First-principles data

- In<sub>2</sub>ScAlO<sub>6</sub> (P4/mmm, #123), at the lattice parameters of La<sub>2</sub>ScAlO<sub>6</sub>: PW91 DOS within ~0.2 eV of E<sub>F</sub> 0.399 states/eV per atom
- LiCo2GaO4 (C2/m), at 4 GPa: r2SCAN+SOC (remark: doubtful) DOS within ~0.2 eV of E<sub>F</sub> 0.076 states/eV per atom